According to HSE06 hybrid DFT, SrPbW2O8 (I-4, No. 82) (remark: doubtful: two programs disagree under PBEsol) has a m_e* of 1.24 m_e.

At the HSE06 hybrid DFT level, Ta2O5 (C2/m) (+2.4% uniaxial strain along [001]) shows a m_e* of 0.72 m_e.